1. Sr3CaFe4O12 (P4/mmm): HSE06 average DOS within approximately ±0.4 eV of the Fermi level 0.086 states/eV per atom, DOS spin polarization near E_F 99.39 %, largest local spin magnetic moment μ_spin 3.604 Bohr magnetons
2. Ag5SnSe6 (C2/m, No. 12): HSE06 average DOS within approximately ±0.4 eV of the Fermi level 0.350 states/eV per atom
3. NiAgCu6 (Pm, No. 6), neutral missing Cu atom (v_Cu) (next to 4 Ag, 6 Cu and 2 Ni), 32-atom host supercell: HSE06 average DOS within approximately ±0.4 eV of the Fermi level 0.274 states/eV per atom
4. TaMo5W3 (Imm2, No. 44): PBEsol average DOS within approximately ±0.4 eV of the Fermi level 0.484 states/eV per atom, mixing energy relative to TaW8 and TaMo8 in the I4/mmm structure -1.251 meV atom⁻¹
5. MnCo3Se4 (P-43m, No. 215), substitutional Cr on the Mn site (Cr_Mn), 1/4 substitution: AM05 average DOS within approximately ±0.4 eV of the Fermi level 0.912 states/eV per atom, DOS spin polarization near E_F -2.84 %, total magnetic moment per cell 6.045 Bohr magnetons, largest local spin magnetic moment μ_spin 1.279 Bohr magnetons
6. BaZnHgAlGe (C2, No. 5): BLYP average DOS within approximately ±0.4 eV of the Fermi level 0.312 states/eV per atom
7. Fe3Co3Ni (I4mm): BEEF-vdW average DOS within approximately ±0.4 eV of the Fermi level 0.937 states/eV per atom, DOS spin polarization near E_F -64.88 %, largest local spin magnetic moment μ_spin 2.704 Bohr magnetons
8. Y5Ge6 (Cmmm, No. 65), substitutional Ga on the Ge site (Ga_Ge) (9-fold site), doped with 16.7% gallium: r2SCAN+D3(BJ)-ATM average DOS within approximately ±0.4 eV of the Fermi level 0.462 states/eV per atom
9. TiCo6Al5 (Cmmm): HSE06 average DOS within approximately ±0.4 eV of the Fermi level 0.412 states/eV per atom
10. TaRhP (P31m): LDA (remark: doubtful: the average over energy may be far from the value at the Fermi level itself, and can even change the other way) average DOS within approximately ±0.4 eV of the Fermi level 0.532 states/eV per atom
11. TiRu2Al (P4/mmm, No. 123), neutral Al on the Ti site (Al_Ti), 32-atom host supercell: r2SCAN+rVV10 average DOS within approximately ±0.4 eV of the Fermi level 0.621 states/eV per atom
12. SrPt2Cd4 (P42/mnm, No. 136): HISS average DOS within approximately ±0.4 eV of the Fermi level 0.298 states/eV per atom
13. Ta2Nb2VN5 (P-6m2): r²SCAN average DOS within approximately ±0.4 eV of the Fermi level 0.109 states/eV per atom
14. Pt2Al (I4/mmm, No. 139), neutral missing Al atom (v_Al), 27-atom host supercell: r²SCAN average DOS within approximately ±0.4 eV of the Fermi level 0.360 states/eV per atom
15. Zr4RhGe (I422, No. 97): rev-vdW-DF2 average DOS within approximately ±0.4 eV of the Fermi level 1.012 states/eV per atom
16. 6R-tantalum(IV) sulfide: rev-vdW-DF2 average DOS within approximately ±0.4 eV of the Fermi level 0.521 states/eV per atom
17. Y2CuAl7 (P4mm, No. 99), neutral Al on the Y site (Al_Y) (next to 16 Al), 30-atom host supercell: vdW-DF-cx average DOS within approximately ±0.4 eV of the Fermi level 0.355 states/eV per atom
18. TiHf2TaSe8 (C2/m, No. 12): LDA average DOS within approximately ±0.4 eV of the Fermi level 0.373 states/eV per atom
19. TiCu8 (I4/mmm, No. 139), substitutional Pt on the Cu site (Pt_Cu) (next to 10 Cu and 2 Ti), 1/24 substitution: LDA average DOS within approximately ±0.4 eV of the Fermi level 0.613 states/eV per atom
20. PtCoO2 (R-3m), Au substituting for Co, 1 in 7: PBEsol average DOS within approximately ±0.4 eV of the Fermi level 0.403 states/eV per atom, DOS spin polarization near E_F 6.03 %, total magnetic moment per cell 1.468 Bohr magnetons, largest local spin magnetic moment μ_spin 0.445 Bohr magnetons
21. TiS (P63/mmc), Co substituting for Ti, 1 in 18: r2SCAN+rVV10 (remark: doubtful: the cells may be in different spin or electronic states, so their differences needn't come from the stated change) average DOS within approximately ±0.4 eV of the Fermi level 0.565 states/eV per atom, total magnetic moment per cell 4.327 Bohr magnetons
22. Zr2Ru3PdSi3 (Amm2, No. 38), neutral missing Zr atom (v_Zr), 36-atom host supercell: r2SCAN+SOC average DOS within approximately ±0.4 eV of the Fermi level 0.535 states/eV per atom
23. PtCoAl3 (P21/m, No. 11): PBEsol average DOS within approximately ±0.4 eV of the Fermi level 0.515 states/eV per atom
24. TaIr3Al2 (P4/mmm, No. 123), neutral missing Ir atom (v_Ir) (13-fold site), 24-atom host supercell: HSE06 average DOS within approximately ±0.4 eV of the Fermi level 0.264 states/eV per atom